Calculations on NaMg2(SO3)2(OH)·H2O in P-1 with r2SCAN+rVV10 yield a one-dimensional r.m.s. amplitude of vibration of sodium atoms at 0 K of 0.075 Å, a one-dimensional r.m.s. amplitude of vibration of magnesium atoms at 0 K of 0.052 Å, a one-dimensional r.m.s. amplitude of vibration of hydrogen atoms at 0 K of 0.132 Å, a one-dimensional r.m.s. amplitude of vibration of sulfur atoms at 0 K of 0.047 Å and a one-dimensional r.m.s. amplitude of vibration of oxygen atoms at 0 K of 0.064 Å.

Calculations on SrCaGaGeN in P21/m with DFT (r2SCAN) yield a one-dimensional r.m.s. amplitude of vibration of strontium atoms at 0 K of 0.043 Å, a one-dimensional r.m.s. amplitude of vibration of calcium atoms at 0 K of 0.050 Å, a one-dimensional r.m.s. amplitude of vibration of gallium atoms at 0 K of 0.042 Å, a one-dimensional r.m.s. amplitude of vibration of germanium atoms at 0 K of 0.045 Å and a one-dimensional r.m.s. amplitude of vibration of nitrogen atoms at 0 K of 0.063 Å.

Calculations on shandite Co3Sn2S2 with DFT (r2SCAN) yield a one-dimensional r.m.s. amplitude of vibration of cobalt atoms at 0 K of 0.042 Å, a one-dimensional r.m.s. amplitude of vibration of tin atoms at 0 K of 0.037 Å and a one-dimensional r.m.s. amplitude of vibration of sulfur atoms at 0 K of 0.044 Å.

Calculations on CdBeO2 in Pna21 with DFT (r2SCAN) yield a one-dimensional r.m.s. amplitude of vibration of cadmium atoms at 0 K of 0.039 Å, a one-dimensional r.m.s. amplitude of vibration of beryllium atoms at 0 K of 0.059 Å and a one-dimensional r.m.s. amplitude of vibration of oxygen atoms at 0 K of 0.053 Å.

With DFT (r2SCAN), we obtain for Li2TaO3 in Immm a one-dimensional r.m.s. amplitude of vibration of lithium atoms at 0 K of 0.083 Å, a one-dimensional r.m.s. amplitude of vibration of tantalum atoms at 0 K of 0.029 Å and a one-dimensional r.m.s. amplitude of vibration of oxygen atoms at 0 K of 0.054 Å.

Calculations on TlBi3F10 in Fm-3m with DFT (r2SCAN) yield a one-dimensional r.m.s. amplitude of vibration of thallium atoms at 0 K of 0.048 Å, a one-dimensional r.m.s. amplitude of vibration of bismuth atoms at 0 K of 0.031 Å and a one-dimensional r.m.s. amplitude of vibration of fluorine atoms at 0 K of 0.071 Å.

With DFT (r2SCAN), we obtain for ZnGaAlSe4 in I-4 a one-dimensional r.m.s. amplitude of vibration of zinc atoms at 0 K of 0.049 Å, a one-dimensional r.m.s. amplitude of vibration of gallium atoms at 0 K of 0.044 Å, a one-dimensional r.m.s. amplitude of vibration of aluminum atoms at 0 K of 0.052 Å and a one-dimensional r.m.s. amplitude of vibration of selenium atoms at 0 K of 0.043 Å.

With r2SCAN+U, we obtain for AgCuCrF6 in C2/c a one-dimensional r.m.s. amplitude of vibration of silver atoms at 0 K of 0.047 Å, a one-dimensional r.m.s. amplitude of vibration of copper atoms at 0 K of 0.047 Å, a one-dimensional r.m.s. amplitude of vibration of chromium atoms at 0 K of 0.044 Å and a one-dimensional r.m.s. amplitude of vibration of fluorine atoms at 0 K of 0.068 Å.

Calculations on Ba2SrB2S6 in C2/m with r2SCAN+rVV10 yield a one-dimensional r.m.s. amplitude of vibration of barium atoms at 0 K of 0.044 Å, a one-dimensional r.m.s. amplitude of vibration of strontium atoms at 0 K of 0.046 Å, a one-dimensional r.m.s. amplitude of vibration of boron atoms at 0 K of 0.062 Å and a one-dimensional r.m.s. amplitude of vibration of sulfur atoms at 0 K of 0.060 Å.

Calculations on orthorhombic SiP2 in Pbam with r2SCAN+rVV10 yield a one-dimensional r.m.s. amplitude of vibration of silicon atoms at 0 K of 0.050 Å and a one-dimensional r.m.s. amplitude of vibration of phosphorus atoms at 0 K of 0.051 Å.

Calculations on Zr9Co7In14 in Fm-3m with DFT (r2SCAN) yield a one-dimensional r.m.s. amplitude of vibration of zirconium atoms at 0 K of 0.037 Å, a one-dimensional r.m.s. amplitude of vibration of cobalt atoms at 0 K of 0.042 Å and a one-dimensional r.m.s. amplitude of vibration of indium atoms at 0 K of 0.039 Å.

With DFT (r2SCAN), we obtain for KPdZrF7 in Pnna a one-dimensional r.m.s. amplitude of vibration of potassium atoms at 0 K of 0.067 Å, a one-dimensional r.m.s. amplitude of vibration of palladium atoms at 0 K of 0.038 Å, a one-dimensional r.m.s. amplitude of vibration of zirconium atoms at 0 K of 0.037 Å and a one-dimensional r.m.s. amplitude of vibration of fluorine atoms at 0 K of 0.069 Å.

Calculations on D024 HfPt3 in P63/mmc with DFT (r2SCAN) yield a one-dimensional r.m.s. amplitude of vibration of hafnium atoms at 0 K of 0.029 Å and a one-dimensional r.m.s. amplitude of vibration of platinum atoms at 0 K of 0.028 Å.

With r2SCAN+U, we obtain for pyrochlore Tm2V2O7 a one-dimensional r.m.s. amplitude of vibration of thulium atoms at 0 K of 0.035 Å, a one-dimensional r.m.s. amplitude of vibration of vanadium atoms at 0 K of 0.041 Å and a one-dimensional r.m.s. amplitude of vibration of oxygen atoms at 0 K of 0.056 Å.

With DFT (r2SCAN), we obtain for CaZrO3 in R-3 a one-dimensional r.m.s. amplitude of vibration of calcium atoms at 0 K of 0.046 Å, a one-dimensional r.m.s. amplitude of vibration of zirconium atoms at 0 K of 0.033 Å and a one-dimensional r.m.s. amplitude of vibration of oxygen atoms at 0 K of 0.056 Å.

Calculations on Gd3OsO7 in Amm2 with DFT (r2SCAN) yield a one-dimensional r.m.s. amplitude of vibration of gadolinium atoms at 0 K of 0.033 Å, a one-dimensional r.m.s. amplitude of vibration of osmium atoms at 0 K of 0.026 Å and a one-dimensional r.m.s. amplitude of vibration of oxygen atoms at 0 K of 0.059 Å.